monoclinic Mo4C in P2/m by r2SCAN meta-GGA -> magnetic moment 0.00 μB/atom
monoclinic MnGeTeO6 in P21/c by r2SCAN+U+rVV10 -> magnetic moment 0.00 μB/atom